Simulation summary

With r2SCAN meta-GGA, we obtain for interstitial O in HfZrO4 in Pc (net spin 0 μB at charge +2 and 1 μB at charge +1, in a metastable form at charge +2) (remark: one charge is never the lowest (negative U); one charge would lose its carrier to a band; such energies were too low in their lab check) an Eem for electron capture at q = +2 (vertical, if radiative) of 1.43 eV. Calculations on the H–O complex (H_i–O_i) in monoclinic HfO2 in #14 (total magnetic moment 1 μB for q = -2 and 0 μB for q = -3, metastable configuration at q = -2) with HISS (remark: one charge is never the lowest (negative U); the pair isn't bound at some charges; the host also self-traps holes; such values missed their lab check) yield a vertical PL energy, valence band hole captured by the defect at q = -3 of 1.68 eV and a vertical hole photoionization energy of the defect in charge state -2 of 5.59 eV.